compound; case; theory; remark; result
bare W(110); "Cl atom (bonded to B, and to W of the surface; one of 3 alike) of intact adsorbed BCl3, coverage 0.88 per nm²"; PBEsol ΔSCF on r²SCAN+rVV10 geometries; "not checked against measurements; at best metastable, as a reacted form is lower"; Cl 2p3/2 BE shift (after adding the work function of the surface without adsorbates, reference: Cl attached to B in BCl3 vapor) -2.21 eV
hydroxylated α-Al2O3(0001) slab carrying 15.3 bridging OH groups per square nanometer of surface; "Cl atom (bonded to Ta; accepting 2 H bonds from O; one of 5 alike) of intact adsorbed TaCl5, 0.73 nm⁻² coverage"; PBEsol ΔSCF on r²SCAN+rVV10 geometries; "not checked against measurements; a bond of the surface opens"; ΔEb(Cl 2p3/2) relative to the Ta-bound Cl site in an isolated TaCl5 molecule (2.32 Å from its non-H neighbor) -2.31 eV